DFT results

| crystal | symmetry | method | bulk modulus B0 [GPa] |
|---|---|---|---|
| NaAg3C4N4S4 | P1 | PET-OMAD-S (machine-learned potential) | 21 |